| Compound | System | Theory | Remark | Result |
|---|---|---|---|---|
| clean (111) facet of Cu | reaction PhPO3H2 → C6H6O3P* + H* (by O-H scission; PhPO3H2 = phenylphosphonic acid), simulation cell cross-section 0.88 nm² | r2SCAN+rVV10 | - | dTS(O–H) of the bond cleaved in the reaction 1.40 angstrom; lower bound on the magnitude of the imaginary vibrational frequency at the transition state 1166 cm^-1; zero-point energy of the transition state less that of the separated reactants -0.21 eV |
| adsorbate-free amorphous InGaZnO₄ | etch step *OH + *OH → *O + H2O(g) (H2O forming from OH and a neighbouring OH; once the site has reacted with 2 HF), 1.16 nm^2 surface supercell | r2SCAN+rVV10 | one patch of a glass that a learned potential made; the saddle covers only a later part of the step | oxygen-hydrogen distance in the transition-state geometry, for the bond that forms 1.13 angstrom; O-H separation at the saddle point (bond broken in the reaction) 1.33 angstrom; O-In separation at the saddle point (bond broken in the reaction) 2.13 angstrom; O-Ga separation at the saddle point (bond broken in the reaction) 3.18 angstrom; lower bound on ν‡, the imaginary frequency at the saddle point 96 cm^-1 |
| clean (0001) facet of Ru | reaction tBuCOOH → O2CtBu* + H* (by O-H scission; tBuCOOH = pivalic acid), simulation cell cross-section 1.01 nm² | r2SCAN+rVV10 | - | dTS(O–H) of the bond cleaved in the reaction 1.26 angstrom; lower bound on the magnitude of the imaginary vibrational frequency at the transition state 1131 cm^-1; zero-point energy of the transition state less that of the separated reactants -0.20 eV |
| clean (110) facet of W | reaction BuPO3H2 → O2P(OH)Bu* + H* (by O-H scission; BuPO3H2 = butylphosphonic acid), simulation cell cross-section 1.13 nm² | r2SCAN+rVV10 | - | dTS(O–H) of the bond cleaved in the reaction 1.14 angstrom; lower bound on the magnitude of the imaginary vibrational frequency at the transition state 727 cm^-1; zero-point energy of the transition state less that of the separated reactants -0.16 eV |
| hydroxylated α-cristobalite SiO₂(101) surface with a single-silanol density of 4.9 OH/nm² | etch step H(g) → H (on its neighbour O), with none of the surface's bonds parted (the first reaction of H• near the Si-O back bond of (*O)2(*S)SiF; S in place of one of the site's O neighbours), 1.63 nm^2 surface supercell | r2SCAN+rVV10 | - | oxygen-hydrogen distance in the transition-state geometry, for the bond that forms 1.20 angstrom; lower bound on ν‡, the imaginary frequency at the saddle point 1251 cm^-1 |
| clean TiSi₂(001) with the C54 structure | reaction EtOH → OEt* + H* (by O-H scission; EtOH = ethanol), simulation cell cross-section 1.57 nm² | r2SCAN+rVV10 | the slab has a lower form | dTS(O–H) of the bond cleaved in the reaction 1.30 angstrom; lower bound on the magnitude of the imaginary vibrational frequency at the transition state 1364 cm^-1; zero-point energy of the transition state less that of the separated reactants -0.15 eV |
| unmodified (001) face of monoclinic-phase HfO₂ | etch step *OH + *OH → *O + H2O(g) (H2O forming from OH and a neighbouring OH; once the site has reacted with 2 HBr), 1.06 nm^2 surface supercell | r2SCAN+rVV10 | the surface is metastable, as it has a lower form | oxygen-hydrogen distance in the transition-state geometry, for the bond that forms 1.12 angstrom; O-H separation at the saddle point (bond broken in the reaction) 1.34 angstrom; O-Hf interatomic distance at the saddle point, shorter of two bonds the reaction breaks 2.19 angstrom; O-Hf distance at the transition state, a bond that the reaction breaks, longer of two 3.64 angstrom; lower bound on ν‡, the imaginary frequency at the saddle point 171 cm^-1 |
| (001)-oriented tetragonal SrTiO₃ with a clean TiO₂-terminated surface | etch step *OH + *OH → *O + H2O(g) (H2O forming from OH and a neighbouring OH; once the site has reacted with 2 HBr), 1.21 nm^2 surface supercell | r2SCAN+rVV10 | - | oxygen-hydrogen distance in the transition-state geometry, for the bond that forms 1.10 angstrom; O-H separation at the saddle point (bond broken in the reaction) 1.40 angstrom; O-Sr interatomic distance at the saddle point, shorter of two bonds the reaction breaks 2.92 angstrom; O-Sr distance at the transition state, a bond that the reaction breaks, longer of two 3.23 angstrom; O-Ti interatomic distance at the saddle point, shorter of two bonds the reaction breaks 2.23 angstrom; O-Ti distance at the transition state, a bond that the reaction breaks, longer of two 2.36 angstrom |